Computed values

optB88-vdW run on HfZrIn2N4 (Imma, orthorhombic) finished: calculated E_gap = 0.00 eV
DFT-HSE06 run on Ti5NbAl6 (Immm, orthorhombic), (001) slab, 5.9 Å thin film finished: calculated E_gap = 0.00 eV
DFT-PBEsol run on Zn3S2Se (P3m1, trigonal), nitrogen-for-sulfur substitution (site 1 of 2), dopant: N, 12.5% finished: cell parameter a = 3.783 Å, length of lattice vector c = 9.401 Å, average bond length at the dopant site (4 nearest neighbors) = 1.955 Å, volume change per atom = -4.282 %
MACE-MPA-0 (machine-learned potential) run on B2AsP (P-4m2, tetragonal), neutral arsenic on the boron site, 32-atom cell, chemical potentials of the pure elements finished: energy of formation = 2.64 eV